Calculated properties

[r2SCAN+rVV10] MgB2(10-11) grown on hexagonal BN(0001) (remark: this method failed a lab check: work of separation): work of separation W_sep = 0.403 J/m2
[r2SCAN+rVV10 with HSE06 band edges] trigonal SiO2(10-10)/YFeO3(110) junction: valence band step from the substrate to the film = -1.48 eV, conduction band step from the substrate to the film = 2.76 eV
[r2SCAN+rVV10] ZnF2(100) grown on Bi2MoO6(100): work of separation W_sep = 1.26 J/m2, closest atomic contact across the interface = 1.92 Å, dipole-induced potential shift at the interface = 0.489 eV
[r2SCAN with HSE06 band edges] Ir on GaP(001) (remark: this method failed a lab check: a barrier's change between two contacts on one III–V crystal; this method failed a lab check: a barrier's change between two nitrides or other such compounds on Si or Ge): n-type SBH = 0.983 eV, p-type SBH = 1.25 eV
[r2SCAN+rVV10 with HSE06 band edges] KBr(110)/Mg2Sn(110) junction, lattice match 2: valence band step from the substrate to the film = -4.64 eV, conduction band step from the substrate to the film = 0.835 eV
[r2SCAN+rVV10] InP(110) grown on Lu2O3(110): work of separation W_sep = 0.744 J/m2, closest atomic contact across the interface = 2.20 Å, dipole-induced potential shift at the interface = 1.48 eV
[r2SCAN+rVV10] Fm-3m Co2FeAl(100) on Fm-3m CaS(100): closest atomic contact across the interface = 2.49 Å, dipole-induced potential shift at the interface = 1.51 eV
[r2SCAN+rVV10 with HSE06 band edges] InSe(0001) [P63/mmc] covered by FeRh(111) (remark: this method failed a lab check: a barrier's change between two metals on one substrate): n-type SBH = -0.0828 eV, p-type SBH = 1.20 eV
[r2SCAN+rVV10] P-6m2 MoC(10-10) on Pm-3n Nb3Au(110): work of separation W_sep = 5.53 J/m2, closest atomic contact across the interface = 2.03 Å, V_CPD = 1.13 eV
[r2SCAN+rVV10] Fm-3m Cu(111) on P6/mmm LaCu2(0001): work of separation W_sep = 3.06 J/m2, closest atomic contact across the interface = 2.46 Å, V_CPD = 0.710 eV
[r2SCAN+rVV10] P42/n Zr3Ge(110) on P63/mmc Mg(10-10), fit 3: work of separation W_sep = 2.27 J/m2, closest atomic contact across the interface = 2.88 Å, V_CPD = 0.162 eV
[r2SCAN+rVV10 with HSE06 band edges] P63/mmc CuAlO2(10-10) on Pm-3m KMnF3(100): valence band step from the substrate to the film = 1.88 eV, conduction band step from the substrate to the film = 0.308 eV